crystal & symmetry & theory & remark & result \\
\hline
Li2YScC2 & R3m & r²SCAN & - & signed distance to the hull of all other phases (positive above) 72 meV/atom \\
Re4Ta7B4 & Immm & r²SCAN & - & signed distance to the hull of all other phases (positive above) -1 meV/atom \\
MnCrSi4 & C222 & r²SCAN & - & signed distance to the hull of all other phases (positive above) 68 meV/atom; density of states at the Fermi energy 0.14 per eV per atom \\
RuPo2 & Pnnm & r²SCAN & with spin-orbit coupling & signed distance to the hull of all other phases (positive above) 65 meV/atom \\
Al6Zn8Cu3Ca2 & P-1 & r²SCAN & - & signed distance to the hull of all other phases (positive above) 7 meV/atom; density of states at the Fermi energy 0.20 per eV per atom \\
MgZnAs2 & Pca21 & r²SCAN+rVV10 & - & signed distance to the hull of all other phases (positive above) 77 meV/atom \\
TiMnBi2O6 & Pc & r²SCAN+U & with spin-orbit coupling & signed distance to the hull of all other phases (positive above) 34 meV/atom \\
Ta3SeS8 & P21/m & vdW-DF-cx & - & signed distance to the hull of all other phases (positive above) 33 meV/atom; density of states at the Fermi energy 0.24 per eV per atom \\
AlNi3Hf3GeAs & C2221 & r²SCAN & with spin-orbit coupling & signed distance to the hull of all other phases (positive above) 42 meV/atom \\
Au4Sn & R-3m & r²SCAN+rVV10 & with spin-orbit coupling & signed distance to the hull of all other phases (positive above) 117 meV/atom \\
ScMgRuH6 & F-43m & r²SCAN & - & signed distance to the hull of all other phases (positive above) 47 meV/atom; density of states at the Fermi energy 0.32 per eV per atom \\
LuScBr4Cl2 & C2/m & r²SCAN+rVV10 & - & signed distance to the hull of all other phases (positive above) 30 meV/atom \\